We ran HSE06 ΔSCF on r²SCAN+rVV10 geometries on an N atom (bonded to 2 H and C, and to Hf of the surface; donating an H bond to O) of intact adsorbed aniline on amino-functionalized (001) facet of monoclinic-phase HfO<sub>2</sub>, carrying 3.8 NH<sub>2</sub> bridges and 3.8 OH bridges per nm² (coverage 0.95 per nm²) (remark: not checked against measurements; the surface is metastable, as it has a lower form) and found that its N 1s core-level shift (CLS) referenced to N bonded to 2 H and C in a free aniline molecule is -0.79 eV.
When the reaction Ni(tmeda)Cl2* + SiI3* → Ni(tmeda)Cl* + SiClI3* on Ni/Si-terminated NiSi(111) (tmeda: tetramethylethylenediamine) is calculated with optB88-vdW//rev-vdW-DF2 (remark: the same calculation in rev-vdW-DF2 missed its lab check; the path may rise further; only an estimate, as no saddle converged), the E<sub>act</sub> vs. separately adsorbed reactants is 0.55 eV.
When the reaction Al(CH3)3(g) → Al(CH3)2* + CH3* (dissociative adsorption; Al(CH3)2 goes to the Ga atom and CH3 to the As atom) at two top atoms that surface each other across a trough (bare Ga and bare As) on clean GaAs(110) surface (1.35 nm² cell) is calculated with r²SCAN+rVV10 (remark: this method missed its lab check on barriers), the energy barrier measured from the adsorbed state is 2.28 eV, the apparent barrier referenced to separated reactants is 1.05 eV and the reverse barrier is 1.06 eV.
We ran ωB97X-D3(BJ) on gaseous Mo(EtCp)2H⁻ (singlet, anion of: bis(ethylcyclopentadienyl)hydridomolybdenum) and found that its stockholder (Hirshfeld) charge on Mo is 0.28 e, its Hirshfeld charge on each ethylcyclopentadienyl ligand is -0.58 e and its Hirshfeld charge on the terminal H atom bonded to the central Mo is -0.12 e.